Compound, Space group, Case, Functional, Isotropic part of the ¹⁷O hyperfine tensor [MHz], b(¹⁷O) in A∥ = a + 2b [MHz], Atomic spin population (Voronoi partitioning) [electrons], s-orbital spin population in the atom's PAW sphere [electrons], Local p-channel spin population (PAW-sphere projection) [electrons]
cubic Y2O3, Ia-3, "Y vacancy (VY), charge 0, spin 1/2, on the Y site with 6 O at a mean 2.28 Å, about C2 symmetry, nucleus: O with 1 O at 1.32 Å and 2 Y at 2.57 to 2.61 Å, with the most spin, mean of 2 alike", hybrid DFT (HSE06), -46.9, -84.2, 0.481, 0.009, 0.397